Computed values

Compound & Case & Method & Remark & Result \\
\hline
corundum (alumina) & (Ge$_{\mathrm{Al}}$–C$_{\mathrm{O}}$) defect complex, charge -1, atom: C with 1 Ge at 1.78 Å and 3 Al at 1.86 to 1.93 Å, part of the defect & PBEsol ΔSCF on r2SCAN geometries & such values missed their lab check; less sure, as charge may have moved towards the hole & ΔE$_{B}$(C 1s) relative to C_Al (q = +1) -11.57 eV \\
Ru(0001) with 1 ML of H in fcc sites & C atom (in C6H12; bonded to 3 H and C; one of 2 alike) of reacted 3-hexyne (turned into C6H11 (with H from the slab, on H and Ru)), coverage 0.99 per nm² & RPBE ΔSCF on r2SCAN+rVV10 geometries & not checked against measurements; other products may be lower & core-level C 1s binding-energy shift (relative to C bonded to 3 H and C in gaseous hexyne, after adding the adsorbate-free surface's work function) -1.38 eV \\
Ir(111) slab with a p(2×2) array of O adatoms in threefold fcc positions (¼ monolayer) & C atom (bonded to O and 2 C) of intact adsorbed acetone, coverage 0.98 per nm² & r2SCAN ΔSCF on r2SCAN+rVV10 geometries & not checked against measurements & core-level C 1s binding-energy shift (relative to C bonded to O and 2 C in gaseous acetone, after adding the adsorbate-free surface's work function) -1.98 eV; initial-state part of the C 1s shift (relative to C bonded to O and 2 C in gaseous acetone, after adding the adsorbate-free surface's work function) 2.28 eV; final-state (screening) part of the C 1s shift (relative to C bonded to O and 2 C in gaseous acetone, after adding the adsorbate-free surface's work function) -4.26 eV \\
hydroxylated monoclinic HfO$_{2}$($\bar{1}$11) surface (2.3 terminal OH/nm², 2.3 bridging OH/nm²) & C atom (bonded to O and Co, and to O of the surface) of intact adsorbed CoCp(CO)2, coverage 0.76 per nm² & r2SCAN ΔSCF on r2SCAN+rVV10 geometries & not checked against measurements; a bond of the surface opens; less sure, as electrons probably drifted into a level that the hole pulls down & core-level C 1s binding-energy shift (relative to C bonded to O and Co in gaseous CoCp(CO)2) -0.47 eV; final-state (screening) part of the C 1s shift (relative to C bonded to O and Co in gaseous CoCp(CO)2) -1.64 eV \\